Compound, Space group, Case, Theory, Remark, Result, measured
tetragonal Hf2Ge, "I4/mcm, No. 140", -, BEEF-vdW, without LO-TO splitting, top zone-centre optical mode 249 cm⁻¹, -
alpha-AgGaO2, -, +1.5% shear strain between [11-20] and [0001], r2SCAN, -, strain energy per atom 0.113 meV/atom; shear stress τ 0.203 GPa, -
orthorhombic Ni2Al, "Cmc21, No. 36", at 2.5 GPa, r2SCAN, -, electronic DOS in a window of about ±0.2 eV centered on the Fermi energy 0.708 states/eV per atom, -
monoclinic Cu2GeS3, Cc, +0.8% uniaxial strain along [001], PET-MAD-S 1.6 (machine-learned potential), -, min. optical phonon freq. at Γ (imag. as negative) 62.87 cm⁻¹, -
tetragonal ZnIn2SnN4, "I-4, No. 82", +2.25% shear strain between [100] and [001], r2SCAN, -, strain energy per atom 2.126 meV/atom; shear stress τ 2.084 GPa, -
orthorhombic Au3TaSe2Te2, "Cmm2, No. 35", -, PBEsol, -, polycrystalline transverse sound velocity 1.430 km/s; Debye temperature from elastic wave velocities 155.3 K, -
TaNbSi, Fmmm, -, r2SCAN, -, formation energy per atom -0.62 eV atom⁻¹, -
tetragonal Fe2IrZn, "P4/mmm, No. 123", -, r2SCAN, -, lattice parameter along the a axis 3.664 angstrom; unit-cell parameter c 3.873 angstrom; volumetric mass density 11.80 g/cc; average nearest-neighbor distance 2.591 angstrom, -
V2O, P-3m1, -, HISS, -, calculated energy gap 0.00 eV, -
CaAuC2, Amm2, on the lattice of CaNiC2, r2SCAN, -, electronic DOS in a window of about ±0.2 eV centered on the Fermi energy 0.181 states/eV per atom; average electron speed at the Fermi level 6.013 10⁵ m/s; intraband plasma frequency ωp (isotropic average) 3.867 eV; ρ × λ (directional average) 21.55 10⁻¹⁶ Ω m², -
S, P3221, -0.75% uniaxial strain along [0001], rVV10, doubtful: it relaxed to a cell whose proportions differ from the given one's by over 8%; without LO-TO splitting, top zone-centre optical mode 473 cm⁻¹, "unstrained S (orthorhombic (rhombic), Fddd): highest zone-centre phonon 477 cm⁻¹ (100 K, Raman-active Ag internal mode, Raman scattering)"
cubic KAgRbIrH6, "F-43m, No. 216", -, LDA, without LO-TO splitting, top zone-centre optical mode 2300 cm⁻¹, -
monoclinic Zn5NiO6, "C2/m, No. 12", -, r2SCAN, -, mean distance between the zinc site and the 6 closest atoms 2.130 angstrom, -
cubic Mg6ZrO8, "Fm-3m, No. 225", -, vdW-DF2, -, conduction-band effective mass 0.37 m_e, -
monoclinic MgMn5SSe5, "Cm, No. 8", -, PBEsol, not the ground state, electronic DOS in a window of about ±0.4 eV centered on the Fermi energy 0.507 states/eV per atom; spin polarization P close to the Fermi level -17.80 %; maximum local spin moment 4.129 μ_B, -
trigonal MoReS3Te, "P3m1, No. 156", -, HSE06+D3(BJ), -, elastic stiffness c33 89.49 GPa; elastic stiffness c44 26.71 GPa; Poisson's ratio (Hill) 0.225, -
tetragonal Zr2Pt2GaSb, "I-42d, No. 122", -, LDA, doubtful, conduction-band effective mass 0.95 m_e, -
trigonal In6P3BiSb2, "P3m1, No. 156", -, PET-OMat-S (machine-learned potential), -, bulk elastic modulus 42 GPa, -
monoclinic YSc2Rh3Ni6, "C2/m, No. 12", -, PBEsol, -, bulk elastic modulus 168 GPa, -
cubic Ba2ZnSeO6, "Fm-3m, No. 225", -1.2% biaxial strain in the (001) plane, PET-MAD-S 1.6+D3(BJ) (machine-learned potential), without LO-TO splitting, top zone-centre optical mode 637 cm⁻¹, -
triclinic ZnInAlSe3Te, "P1, No. 1", -, PBEsol, -, polycrystalline transverse sound velocity 1.980 km/s; Debye temperature from elastic wave velocities 219.9 K, -
rock-salt NaBr, "Fm-3m, No. 225", -, AFQMC, -, cohesive energy of the solid 3.104 eV atom⁻¹, cohesive energy 139.5 kcal/mol (298 K)
orthorhombic ordered In0.6Al0.4P0.8Sb0.2, "Imm2, No. 44", -, PBEsol, -, polycrystalline transverse sound velocity 2.767 km/s; Debye temperature from elastic wave velocities 314.8 K; hole effective mass mh* harmonically averaged over directions 0.334 m_e, -
orthorhombic AlB4N5, "Imm2, No. 44", -, PBEsol, doubtful, hole effective mass mh* harmonically averaged over directions 0.955 m_e, -